K2ZrS3 (Cmc21, no. 36) / PBEsol / temperature coefficient of the bandgap dE_g/dT around 300 K, excluding thermal expansion: -0.712 meV/K / clamped-ion dielectric permittivity within GGA-PBEsol: 4.5 / ε0 (PBEsol): 10.1 / mean energy of the infrared-active phonon modes at the PBEsol level: 29 meV
ThH2Br2 (P63mc, no. 186) / PBEsol / temperature coefficient of the bandgap dE_g/dT around 300 K, excluding thermal expansion: -0.906 meV/K / clamped-ion dielectric permittivity within GGA-PBEsol: 5.4 / ε0 (PBEsol): 10.0 / mean energy of the infrared-active phonon modes at the PBEsol level: 38 meV
strontium hydride bromide (P4/nmm, no. 129) / PBEsol / temperature coefficient of the bandgap dE_g/dT around 300 K, excluding thermal expansion: -0.622 meV/K / clamped-ion dielectric permittivity within GGA-PBEsol: 4.1 / ε0 (PBEsol): 9.9 / mean energy of the infrared-active phonon modes at the PBEsol level: 36 meV